Computed values

Formula	Space group	System	Theory	Result
potassium platinum silicide KPtSi	#62	wavelength: 633, thickness: 10	DFT (PBEsol)	yellowness b* 11; chroma C* 18; share of sunlight that a flat surface absorbs 60 %; transmittance of daylight through a film 10 nm thick 66 %; width of the hyperbolic range of photon energy 0.77 eV; contrast of the reflectance between polarisations at 633 nm 56 points
intermetallic MgAgZn	#74	wavelength: 350, thickness: 10	DFT (PBEsol)	yellowness b* 0.00; chroma C* 3; share of sunlight that a flat surface absorbs 24 %; transmittance of daylight through a film 10 nm thick 23 %; width of the hyperbolic range of photon energy 0.00 eV; contrast of the reflectance between polarisations at 350 nm 2 points
KMo3Te3	P63/m	wavelength: 633, thickness: 10	r2SCAN+rVV10	yellowness b* -3; chroma C* 3; share of sunlight that a flat surface absorbs 61 %; share of daylight that a film 10 nm thick passes 33 %; width of the hyperbolic range of photon energy 0.30 eV
yttrium copper silicide Y₆Cu₅Si₇	#189	wavelength: 633, thickness: 10	DFT (PBEsol)	yellowness b* 1; chroma C* 1; share of sunlight that a flat surface absorbs 48 %; transmittance of daylight through a film 10 nm thick 35 %; width of the hyperbolic range of photon energy 0.00 eV; contrast of the reflectance between polarisations at 633 nm 3 points
intermetallic LiZnIn	#187	wavelength: 300, thickness: 10	DFT (PBEsol)	yellowness b* -6; chroma C* 6; share of sunlight that a flat surface absorbs 26 %; transmittance of daylight through a film 10 nm thick 13 %; width of the hyperbolic range of photon energy 0.00 eV; contrast of the reflectance between polarisations at 300 nm 16 points
intermetallic Y₂TiAl₃	#166	wavelength: 555, thickness: 10	DFT (PBEsol)	yellowness b* 3; chroma C* 3; share of sunlight that a flat surface absorbs 43 %; transmittance of daylight through a film 10 nm thick 23 %; width of the hyperbolic range of photon energy 0.00 eV; contrast of the reflectance between polarisations at 555 nm 6 points
TlPd2Te2	I4/mmm	wavelength: 633, thickness: 10	DFT (PBE)	yellowness b* -13; chroma C* 13; share of sunlight that a flat surface absorbs 47 %; share of daylight that a film 10 nm thick passes 41 %; width of the hyperbolic range of photon energy 0.00 eV
intermetallic TiNbMo₄	#123	wavelength: 633, thickness: 10	DFT (PBEsol)	yellowness b* 1; chroma C* 2; share of sunlight that a flat surface absorbs 33 %; transmittance of daylight through a film 10 nm thick 13 %; width of the hyperbolic range of photon energy 0.00 eV; contrast of the reflectance between polarisations at 633 nm 2 points
C₆Ca₂PdSi	#187	wavelength: 633, thickness: 10	DFT (PBEsol)	yellowness b* 27; chroma C* 27; share of sunlight that a flat surface absorbs 44 %; transmittance of daylight through a film 10 nm thick 61 %; width of the hyperbolic range of photon energy 0.80 eV; contrast of the reflectance between polarisations at 633 nm 41 points
intermetallic In₄Sn	#160	wavelength: 633, thickness: 10	r2SCAN meta-GGA	yellowness b* 0.00; chroma C* 1; share of sunlight that a flat surface absorbs 11 %; transmittance of daylight through a film 10 nm thick 13 %; width of the hyperbolic range of photon energy 0.00 eV; contrast of the reflectance between polarisations at 633 nm 1 points
sodium strontium nitride Na₂Sr₂N	#164	wavelength: 633, thickness: 10	r2SCAN+rVV10	yellowness b* 28; chroma C* 28; share of sunlight that a flat surface absorbs 39 %; transmittance of daylight through a film 10 nm thick 76 %; width of the hyperbolic range of photon energy 0.24 eV; contrast of the reflectance between polarisations at 633 nm 24 points
intermetallic MgTiPt₂	#225	wavelength: 633, thickness: 10	DFT (PBEsol)	yellowness b* 8; chroma C* 8; share of sunlight that a flat surface absorbs 40 %; transmittance of daylight through a film 10 nm thick 32 %; width of the hyperbolic range of photon energy 0.00 eV; contrast of the reflectance between polarisations at 633 nm 0 points
CaMgAl	Imma	wavelength: 300, thickness: 10	DFT (PBEsol)	yellowness b* 6; chroma C* 6; share of sunlight that a flat surface absorbs 29 %; transmittance of daylight through a film 10 nm thick 34 %; width of the hyperbolic range of photon energy 0.00 eV; contrast of the reflectance between polarisations at 300 nm 9 points
intermetallic LiCaCd	#44	wavelength: 670, thickness: 10	DFT (PBEsol)	yellowness b* 10; chroma C* 10; share of sunlight that a flat surface absorbs 24 %; transmittance of daylight through a film 10 nm thick 54 %; width of the hyperbolic range of photon energy 0.00 eV; contrast of the reflectance between polarisations at 670 nm 6 points
RaBaPt	R3m	wavelength: 633, thickness: 10	r2SCAN meta-GGA	yellowness b* 14; chroma C* 15; share of sunlight that a flat surface absorbs 56 %; transmittance of daylight through a film 10 nm thick 55 %; width of the hyperbolic range of photon energy 0.00 eV; contrast of the reflectance between polarisations at 633 nm 2 points
3R-NbSe2	R3m	wavelength: 633, thickness: 10	r2SCAN meta-GGA	yellowness b* -11; chroma C* 11; share of sunlight that a flat surface absorbs 67 %; share of daylight that a film 10 nm thick passes 51 %; width of the hyperbolic range of photon energy 0.02 eV
barium copper arsenide BaCu₂As₂	#139	wavelength: 633, thickness: 10	r2SCAN meta-GGA	yellowness b* 12; chroma C* 13; share of sunlight that a flat surface absorbs 50 %; transmittance of daylight through a film 10 nm thick 54 %; width of the hyperbolic range of photon energy 0.43 eV; contrast of the reflectance between polarisations at 633 nm 54 points
cesium palladium phosphide CsPd₂P₂	#139	wavelength: 633, thickness: 10	DFT (PBEsol)	yellowness b* 9; chroma C* 19; share of sunlight that a flat surface absorbs 52 %; share of daylight that a film 10 nm thick passes 44 %; width of the hyperbolic range of photon energy 0.89 eV
intermetallic Pt₃CuAl₈	#139	wavelength: 532, thickness: 10	r2SCAN meta-GGA	yellowness b* 27; chroma C* 28; share of sunlight that a flat surface absorbs 18 %; transmittance of daylight through a film 10 nm thick 55 %; width of the hyperbolic range of photon energy 0.00 eV; contrast of the reflectance between polarisations at 532 nm 0 points
Ca2C6Te	P-3m1	wavelength: 633, thickness: 10	DFT (PBE)	yellowness b* 20; chroma C* 30; share of sunlight that a flat surface absorbs 54 %; share of daylight that a film 10 nm thick passes 80 %; width of the hyperbolic range of photon energy 0.54 eV
niobium indium carbide Nb₂In₇C	#166	wavelength: 633, thickness: 10	DFT (PBEsol)	yellowness b* 2; chroma C* 2; share of sunlight that a flat surface absorbs 18 %; transmittance of daylight through a film 10 nm thick 13 %; width of the hyperbolic range of photon energy 0.00 eV; contrast of the reflectance between polarisations at 633 nm 10 points
CaTl2Pb	I4/mmm	wavelength: 532, thickness: 10	DFT (PBEsol)	yellowness b* 3; chroma C* 3; share of sunlight that a flat surface absorbs 24 %; transmittance of daylight through a film 10 nm thick 21 %; width of the hyperbolic range of photon energy 0.00 eV; contrast of the reflectance between polarisations at 532 nm 2 points
intermetallic PdCd₂	#62	wavelength: 747, thickness: 10	r2SCAN meta-GGA	yellowness b* 20; chroma C* 20; share of sunlight that a flat surface absorbs 24 %; transmittance of daylight through a film 10 nm thick 41 %; width of the hyperbolic range of photon energy 0.00 eV; contrast of the reflectance between polarisations at 747 nm 10 points
indium tungsten oxide InWO₃	#221	wavelength: 633, thickness: 200	DFT (PBEsol)	yellowness b* 11; chroma C* 14; share of sunlight that a flat surface absorbs 54 %; transmittance of daylight through a film 200 nm thick 0.0 %; width of the hyperbolic range of photon energy 0.00 eV; contrast of the reflectance between polarisations at 633 nm 0 points
LiMgIn	I4mm	wavelength: 800, thickness: 10	DFT (PBEsol)	yellowness b* -3; chroma C* 5; share of sunlight that a flat surface absorbs 24 %; transmittance of daylight through a film 10 nm thick 12 %; width of the hyperbolic range of photon energy 0.31 eV; contrast of the reflectance between polarisations at 800 nm 14 points
intermetallic CaCu₄Al	#65	wavelength: 800, thickness: 10	DFT (PBEsol)	yellowness b* 16; chroma C* 16; share of sunlight that a flat surface absorbs 24 %; transmittance of daylight through a film 10 nm thick 48 %; width of the hyperbolic range of photon energy 0.00 eV; contrast of the reflectance between polarisations at 800 nm 12 points
intermetallic Th₂RhAu	#11	wavelength: 633, thickness: 10	r2SCAN meta-GGA	yellowness b* 5; chroma C* 5; share of sunlight that a flat surface absorbs 39 %; transmittance of daylight through a film 10 nm thick 29 %; width of the hyperbolic range of photon energy 0.00 eV; contrast of the reflectance between polarisations at 633 nm 9 points
intermetallic Cs₃In₄Bi₄	#139	wavelength: 633, thickness: 10	r2SCAN+rVV10	yellowness b* 4; chroma C* 5; share of sunlight that a flat surface absorbs 57 %; transmittance of daylight through a film 10 nm thick 34 %; width of the hyperbolic range of photon energy 0.53 eV; contrast of the reflectance between polarisations at 633 nm 23 points
zirconium platinum phosphide ZrPtP	#187	wavelength: 633, thickness: 10	DFT (PBEsol)	yellowness b* 0.00; chroma C* 2; share of sunlight that a flat surface absorbs 51 %; transmittance of daylight through a film 10 nm thick 24 %; width of the hyperbolic range of photon energy 0.00 eV; contrast of the reflectance between polarisations at 633 nm 5 points
intermetallic SrPt₂Ga	#166	wavelength: 800, thickness: 10	DFT (PBEsol)	yellowness b* 10; chroma C* 10; share of sunlight that a flat surface absorbs 39 %; transmittance of daylight through a film 10 nm thick 44 %; width of the hyperbolic range of photon energy 0.25 eV; contrast of the reflectance between polarisations at 800 nm 22 points
Ca2N	R-3m	wavelength: 633, thickness: 200	DFT (PBEsol)	yellowness b* -5; chroma C* 5; share of sunlight that a flat surface absorbs 68 %; transmittance of daylight through a film 200 nm thick 2 %; width of the hyperbolic range of photon energy 0.85 eV; contrast of the reflectance between polarisations at 633 nm 19 points
calcium palladium copper germanide CaPdCuGe₂	#119	wavelength: 633, thickness: 10	DFT (PBEsol)	yellowness b* -3; chroma C* 13; share of sunlight that a flat surface absorbs 40 %; transmittance of daylight through a film 10 nm thick 47 %; width of the hyperbolic range of photon energy 0.00 eV; contrast of the reflectance between polarisations at 633 nm 20 points